When CuMg6ZnO8 (space group P4/mmm, tetragonal) is calculated with r²SCAN+U, the mean Bader basin volume (Cu) is 8.5 Å³, the mean Bader basin volume (Mg) is 4.5 Å³, the mean Bader basin volume (Zn) is 8.4 Å³ and the mean Bader basin volume (O) is 13.3 Å³.

We ran r2SCAN meta-GGA on Co8Ir (space group I4/mmm, tetragonal) and found that its mean Bader basin volume (Co) is 10.7 Å³ and its mean Bader basin volume (Ir) is 16.7 Å³.

We ran r2SCAN meta-GGA on HfTi2Sn (space group Cmcm, orthorhombic) and found that its mean Bader basin volume (Hf) is 17.8 Å³, its mean Bader basin volume (Ti) is 15.2 Å³ and its mean Bader basin volume (Sn) is 30.2 Å³.

We ran r2SCAN meta-GGA on HfPtAl2 (space group Cmcm, orthorhombic) and found that its mean Bader basin volume (Hf) is 15.2 Å³, its mean Bader basin volume (Pt) is 32.2 Å³ and its mean Bader basin volume (Al) is 10.0 Å³.